B on C's site with added H near the SiO2/4H-SiC(11-20) interface (2.2 Å into the 4H-SiC from interface 1) was studied in HSE06 (remark: one site in one model; not checked against measurements), where its passivation energy E_pass vs. H2 molecules at EF = Ev + Eg/2 of 4H-SiC (exothermic if negative) equals -0.31 eV.